(10-10) 180° domain wall in wurtzite Al0.917Y0.083N, the zigzag inversion boundary IDB*, one random arrangement of 216 sites
functional: r2SCAN+rVV10
remark: not checked against measurements
wall energy: 185 mJ/m²
average barrier to domain-wall displacement by one step with the wall constrained to stay planar: 530 mJ/m²